Computed values

AuAsTe (Pnma) was studied in DFT-PBEsol, where its wavenumber of the lowest-lying optical phonon at the Brillouin zone centre (negative if imaginary) equals 22.33 1/cm.